We ran HSE06 hybrid DFT on monoclinic Ge2SiO6 (space group #12) and found that its calculated lowest direct bandgap is 5.39 eV.